First-principles data

With TASK, we obtain for Ti(CO3)2 in P21/c a calculated TASK lowest direct band gap minus fundamental band gap of 0.05 eV.

Calculations on BaSnGe3O9 in P-6c2 with TASK yield a calculated TASK lowest direct band gap minus fundamental band gap of 0.11 eV.

With TASK, we obtain for Zn4In2O7 in P63/mmc a calculated TASK lowest direct band gap minus fundamental band gap of 0.00 eV.

With TASK, we obtain for cubic BaSnO3 in Pm-3m a calculated TASK lowest direct band gap minus fundamental band gap of 0.51 eV.